{"compound": "Ta2InLiN4", "space_group": "I-4m2, tetragonal", "system": "neutral lithium-on-indium antisite defect, 32-atom supercell", "method": "GGA-PBEsol", "electronic DOS in a window of about ±0.4 eV centered on the Fermi energy [states/eV per atom]": 0.233}
{"compound": "AuSn2", "space_group": "Pbca", "system": "In substituting for Sn (site 1 of 2), 1 in 16", "method": "r²SCAN+rVV10", "electronic DOS in a window of about ±0.4 eV centered on the Fermi energy [states/eV per atom]": 0.376}
{"compound": "Ru2Si", "space_group": "Pnma, orthorhombic", "system": "neutral ruthenium vacancy (site 2 of 2), 24-atom supercell", "method": "GGA-PBEsol", "electronic DOS in a window of about ±0.4 eV centered on the Fermi energy [states/eV per atom]": 0.856}
{"compound": "Zn3V", "space_group": "Pm-3m, cubic", "system": "aluminum substitutional on zinc, 1-in-24 replacement", "method": "r²SCAN", "electronic DOS in a window of about ±0.4 eV centered on the Fermi energy [states/eV per atom]": 0.459}